DFT results

| crystal | space group | case | functional | remark | result |
|---|---|---|---|---|---|
| Pt adatom on the Si-terminated (110) surface of I4/mmm Pt₂Si | - | ideal cut, lowest-energy termination | DFT-PBEsol | the same calculation in r2SCAN missed its lab check on pure metals' adatoms | energy barrier to migration parallel to [1̄10] 0.05 eV; diffusion activation energy parallel to [1̄10], including the defect formation energy, for the stoichiometric crystal at 300 °C 0.87 eV; migration barrier across [1̄10] 0.32 eV; effective diffusion barrier across [1̄10], formation energy plus migration barrier, stoichiometric crystal at 300 °C 1.14 eV; Em across [1̄10] (from the lowest metastable state on the path) 0.30 eV |
| diffusion of the O self-interstitial along the (110) twin boundary in monoclinic ZrO2 | - | charge -2 | DD-PBE0 | not checked against measurements; no finite-size charge correction; the two grains differ in potential | [001] migration barrier 0.43 eV; migration energy in the plane, orthogonal to [001] 0.95 eV; migration barrier along the easiest direction, referenced to bulk 0.22 eV |
| Al adatom on Al/Y-terminated D019 Al3Y(10-10) | - | ideal cut, lowest-energy termination | DFT (r2SCAN) | this method missed its lab check on pure metals' adatoms | energy barrier to migration parallel to [001] 1.37 eV; diffusion activation energy parallel to [001], including the defect formation energy, for the stoichiometric crystal at 300 °C 1.56 eV; migration barrier across [001] 2.51 eV; effective diffusion barrier across [001], formation energy plus migration barrier, stoichiometric crystal at 300 °C 2.69 eV |
| monoclinic CuAl intermetallic | C2/m | Al vacancy (V(Al)), cell with β = 125° | RPBE | the same calculation in r2SCAN missed its lab check on diffusion in compounds; its lowest form is Cu vacancy plus Cu on Al's site; the path runs obliquely to this direction | c-axis migration barrier 0.95 eV; activation energy for diffusion along c (formation + migration), stoichiometric crystal at 300 °C 1.63 eV; diffusion barrier along [001] with the lowest metastable state along the pathway as the energy zero 0.82 eV |
| monoclinic Al₈Mo₃ intermetallic | C2/m | Al self-interstitial (Alᵢ), cell with β = 101° | RPBE | the same calculation in r2SCAN missed its lab check on diffusion in compounds | a-axis diffusion barrier 1.21 eV; Qa (E_f + Em), stoichiometric crystal at 300 °C 4.86 eV; migration energy Em (∥ b) 0.08 eV; activation energy Q for diffusion ∥ b, defect formation energy plus migration barrier, stoichiometric compound at 300 °C 3.72 eV |
| diffusion of the Si self-interstitial along the coincidence interface of tetragonal MoSi2(110) with bcc Ta(110) | - | matched at 3:7 surface cells, rotated by 24.7°, Ta strained by 1.4% and -3.1% | DFT (r2SCAN) | this method missed its lab check; an idealized interface | [1̄11] migration barrier 1.06 eV; migration energy in the plane, orthogonal to [1̄11] 1.06 eV; migration barrier along the easiest direction, referenced to bulk 0.64 eV; migration barrier in the easiest direction minus the bulk's, plus the segregation energy -3.23 eV |
| Mo vacancy on Si-terminated A15 Mo3Si(210) | - | ideal cut, lowest-energy termination | DFT-PBEsol | the same calculation in r2SCAN missed its lab check on pure metals' adatoms; this ideal face wouldn't be stable in equilibrium | energy barrier to migration parallel to [001] 1.63 eV |
| diffusion of the Al self-interstitial along the coincidence interface of Al3Sc(111) with N-terminated TiN(111) | - | matched at 1:4 surface cells, rotated by 0°, TiN strained by -3.4% and -3.4% | DFT-PBEsol | the same calculation in r2SCAN missed its lab check; an idealized interface | [101̄] migration barrier 0.12 eV; [1̄21̄] migration barrier 0.12 eV; migration barrier along the easiest direction, referenced to bulk 0.08 eV; migration barrier in the easiest direction minus the bulk's, plus the segregation energy -0.51 eV |